First-principles data

compound; case; method; remark; ionization energy [eV]
Pt₄S₃Se₅; substitutional Bi on the Pt site (site 4 of 4) in a sheet, x_Bi = 8.33%; vdW-DF2; doubtful; 5.29